{"formula": "Mg2ZrGeO6", "sg": "R3", "xc": "SevenNet-l3i5 (machine-learned potential)", "bulk modulus [GPa]": 142}
{"formula": "Cd2SnSe3", "sg": "P-3m1", "xc": "SevenNet-0 (machine-learned potential)", "bulk modulus [GPa]": 57}
{"formula": "Cs2PdI6", "sg": "Fm-3m, cubic", "case": "using the Rb2PdI6 cell parameters", "xc": "PET-OMat-S (machine-learned potential)", "bulk modulus [GPa]": 11}
{"formula": "Fe", "sg": "Im-3m, cubic", "case": "starting from orthorhombic Fmmm", "xc": "SevenNet-l3i5 (machine-learned potential)", "bulk modulus [GPa]": 103, "experiment": "bulk modulus 170 GPa (α)"}
{"formula": "Hg2MgSTe2", "sg": "Imm2, orthorhombic", "xc": "PBEsol", "bulk modulus [GPa]": 44}
{"formula": "CoNi3Cu8", "sg": "Pm-3m", "xc": "SevenNet-l3i5 (machine-learned potential)", "bulk modulus [GPa]": 126}
{"formula": "Fe3CoPt3Ni5", "sg": "Pmmm, orthorhombic", "xc": "EAM (force field)", "bulk modulus [GPa]": 177}
{"formula": "antifluorite Mg2Sn", "sg": "Fm-3m", "xc": "PBEsol", "bulk modulus [GPa]": 44, "experiment": "bulk modulus 41.66 GPa (298 K, adiabatic)"}
{"formula": "chalcopyrite LiGaTe2", "xc": "r2SCAN", "bulk modulus [GPa]": 30}
{"formula": "ordered Hg0.5Zn0.5S", "sg": "P63mc, hexagonal", "xc": "Stillinger-Weber (force field)", "bulk modulus [GPa]": 87}
{"formula": "ordered NaMg0.5Cd0.5", "sg": "P63/mmc, hexagonal", "xc": "LDA", "bulk modulus [GPa]": 22}
{"formula": "wurtzite MgO", "xc": "revPBE", "bulk modulus [GPa]": 108, "experiment": "MgO (halite, Fm-3m): bulk modulus 162 GPa"}